DFT results

Ca2Zn3Al intermetallic in P6_3/mmc, no. 194 | OFR2 | calculated VBM–CBM gap 0.00 eV
Nb3CN2 in P21, (010) surface, 15.6 Å film | vdW-DF-cx | calculated VBM–CBM gap 0.00 eV